Computed values

Within r2SCAN meta-GGA, CsNaSeO4 (P63) is found to have an effective mass of electrons in the (001) plane of 0.56 m_e and an electron effective mass me* along the c direction of 0.57 m_e.

Li4Y3InS8 (R-3m) was studied in r2SCAN meta-GGA, where its effective mass of electrons in the (001) plane equals 0.28 m_e and its electron effective mass me* along the c direction equals 0.86 m_e.

C12H8FeN10 (C2/m) was studied in r²SCAN+rVV10, where its electron effective mass at 10° from the a axis equals 3.0 m_e, its me* at 10° from the ab-plane normal equals 8.2 m_e and its effective electron mass in the b direction equals 20 m_e.

Within r2SCAN meta-GGA, LiCdGaF6 (P-31c) is found to have an effective mass of electrons in the (001) plane of 0.55 m_e and an electron effective mass me* along the c direction of 0.52 m_e.

K2InTiI6 (P1) was studied in r²SCAN+U+rVV10, where its effective electron mass at 16° to the c direction equals 4.9 m_e and its electron effective mass along an axis tilted 15 degrees from [10−1] equals 14 m_e.

Within r2SCAN meta-GGA, Mg2Ti3O8 (C2/m) is found to have an effective electron mass at 6° to the c direction of 1.2 m_e, an effective electron mass in the b direction of 1.5 m_e and a me* at 6° from the (100) plane normal of 6.0 m_e.

C10H8Br2N2Pb (C2/c) was studied in r²SCAN+rVV10, where its electron effective mass me* along the c direction equals 1.1 m_e, its conduction-band effective mass along the bc-plane normal equals 5.5 m_e and its effective electron mass in the b direction equals 6.2 m_e.

Sr3Ir2O7 (P2/c) was studied in r2SCAN meta-GGA, where its electron effective mass me* along the c direction equals 2.7 m_e, its effective electron mass in the b direction equals 5.8 m_e and its conduction-band effective mass along the bc-plane normal equals 45 m_e.

Within r²SCAN+rVV10, AuAlTe2 (P42/m) is found to have an effective mass of electrons in the (001) plane of 0.76 m_e and an electron effective mass me* along the c direction of 1.3 m_e.

RbNpCl6 (P-31c) was studied in r²SCAN+rVV10, where its effective mass of electrons in the (001) plane equals 4.2 m_e.

Within r²SCAN+rVV10, Rb2MnCr2Se6 (C2/m) is found to have an effective electron mass in the b direction of 0.82 m_e, an electron effective mass at 6° from the a axis of 0.97 m_e and a me* at 6° from the ab-plane normal of 1.6 m_e.

RbDyS2 (R-3m) was studied in r²SCAN+rVV10, where its effective mass of electrons in the (001) plane equals 0.48 m_e and its electron effective mass me* along the c direction equals 0.67 m_e.

K2ThGe2O6 (C2/m) was studied in r2SCAN meta-GGA, where its me* at 5° from the ab-plane normal equals 3.5 m_e and its me* perpendicular to that axis equals 0.97 m_e.

Within r2SCAN meta-GGA, Cs2GaP3O10 (P21/c) is found to have an effective electron mass at 19° to the c direction of 0.48 m_e, an effective electron mass in the b direction of 0.51 m_e and a me* at 19° from the (100) plane normal of 0.54 m_e.

CsRuV2O8 (C2/m) was studied in r2SCAN meta-GGA, where its electron effective mass along the a axis equals 1.0 m_e and its effective electron mass in the b direction equals 1.8 m_e.

Within r2SCAN meta-GGA, CaEuAl3O7 (P21) is found to have an effective electron mass in the b direction of 9.1 m_e.

Within r2SCAN meta-GGA, Li2Mo4O13 (P-1) is found to have an effective electron mass in the b direction of 2.3 m_e and an electron effective mass at 4° from the a axis of 9.5 m_e.

Ca6Bi3P (P21/c) was studied in r²SCAN+rVV10, where its effective electron mass in the b direction equals 0.17 m_e, its effective electron mass at 20° to the c direction equals 0.19 m_e and its me* at 20° from the (100) plane normal equals 0.21 m_e.

C18H48Ge5 (R3) was studied in r²SCAN+rVV10, where its effective mass of electrons in the (001) plane equals 0.76 m_e and its electron effective mass me* along the c direction equals 1.4 m_e.

Within r2SCAN meta-GGA, ordered Zn2Zr0.5Ti0.5O4 (C2/m) is found to have an effective electron mass in the b direction of 0.85 m_e, an electron effective mass along an axis tilted 8 degrees from [10−1] of 1.2 m_e and an electron effective mass along an axis tilted 27 degrees from [101] of 1.9 m_e.

SbH (C2/m) was studied in r²SCAN+rVV10, where its effective electron mass in the b direction equals 0.18 m_e, its electron effective mass at 6° from the a axis equals 0.34 m_e and its me* at 6° from the ab-plane normal equals 3.7 m_e.

Ca2MgTeO6 (P21/c) was studied in r2SCAN meta-GGA, where its effective electron mass in the b direction equals 0.54 m_e, its me* at 17° from the ab-plane normal equals 0.62 m_e and its electron effective mass at 17° from the a axis equals 0.65 m_e.

CsTl2BrF2 (P21/m) was studied in r²SCAN+rVV10, where its effective electron mass in the b direction equals 0.56 m_e, its effective electron mass at 19° to the c direction equals 0.74 m_e and its me* at 19° from the (100) plane normal equals 2.5 m_e.

Na2CaBiH (P4/mmm) was studied in r2SCAN meta-GGA, where its effective mass of electrons in the (001) plane equals 0.48 m_e and its electron effective mass me* along the c direction equals 0.43 m_e.

Within r2SCAN meta-GGA, La3LuBeS7 (P63) is found to have an effective mass of electrons in the (001) plane of 26 m_e and an electron effective mass me* along the c direction of 0.34 m_e.

CrN (Immm) was studied in r2SCAN meta-GGA, where its electron effective mass me* along the c direction equals 0.11 m_e, its electron effective mass along the a axis equals 0.39 m_e and its effective electron mass in the b direction equals 0.45 m_e.

Within r2SCAN meta-GGA, Mg0.5Zn0.5SiO3 orthopyroxene is found to have an electron effective mass along the a axis of 0.44 m_e, an effective electron mass in the b direction of 0.49 m_e and an electron effective mass me* along the c direction of 0.50 m_e.

Within r²SCAN+rVV10, MoTeSe (P-3m1) is found to have an effective mass of electrons in the (001) plane of 0.63 m_e and an electron effective mass me* along the c direction of 0.68 m_e.

ScVO4 (P2/c) was studied in r2SCAN meta-GGA, where its electron effective mass along an axis tilted 9 degrees from [10−1] equals 3.1 m_e, its effective electron mass in the b direction equals 3.6 m_e and its electron effective mass along an axis tilted 11 degrees from [101] equals 7.4 m_e.

BaCu2(PO4)2 (P-1) was studied in r2SCAN meta-GGA, where its electron effective mass along an axis tilted 10 degrees from [110] equals 8.3 m_e and its electron effective mass along an axis tilted 11 degrees from [1−10] equals 39 m_e.

FrHS3 (P21) was studied in r²SCAN+rVV10, where its me* at 9° from the ab-plane normal equals 0.96 m_e, its effective electron mass in the b direction equals 1.4 m_e and its electron effective mass at 9° from the a axis equals 1.4 m_e.

Within r2SCAN meta-GGA, Li2CN2 (I4/mmm) is found to have an effective mass of electrons in the (001) plane of 0.55 m_e and an electron effective mass me* along the c direction of 2.7 m_e.